Simulation summary

amorphous 3:1:2 indium-gallium-zinc oxide, O atom (bonded to 3 In and 1 Ga at 1.88 to 2.28 Å), defect-free, melt-quenched sample 4 / LAK on r2SCAN geometries (remark: such values missed their lab check; a learned potential made the glass) / ¹⁷O C_Q 3.43 MHz
amorphous InGaZnO4 (cooled at 270 K/ps), O atom (bonded to 1 In, 1 Ga and 1 Zn; 3.79 Å from the defect) at interstitial H (charge +1; as a hydroxyl; nearest metals Zn at 2.5 Å, In at 2.8 Å, In at 2.8 Å, Ga at 3.0 Å and In at 3.1 Å) / HSE06 on r2SCAN geometries (remark: such values missed their lab check; a learned potential made the glass) / ¹⁷O C_Q 4.54 MHz
amorphous 5:1:6 indium-gallium-zinc oxide, O atom (bonded to 1 In and 3 Zn; 3.22 Å from the defect) at an O vacancy holding one H (charge +1; as H on metal; the missing O was bonded to 1 In, 1 Ga and 1 Zn; nearest metals Ga at 1.8 Å, In at 2.0 Å, Zn at 2.8 Å, In at 3.4 Å and Zn at 3.7 Å) / DFT (r2SCAN) (remark: such values missed their lab check; a learned potential made the glass) / ¹⁷O C_Q -2.65 MHz / electric field gradient asymmetry parameter 0.88
amorphous 4:2:3 indium-gallium-zinc oxide, O atom (bonded to 1 In, 1 Ga and 2 Zn; 3.32 Å from the defect) at an O vacancy (charge +2; the missing O was bonded to 2 In and 1 Zn; nearest metals Zn at 2.0 Å, In at 2.4 Å, In at 2.6 Å, In at 3.1 Å and Zn at 3.1 Å) / DFT (r2SCAN) (remark: such values missed their lab check; a learned potential made the glass) / ¹⁷O C_Q -4.05 MHz / electric field gradient asymmetry parameter 0.84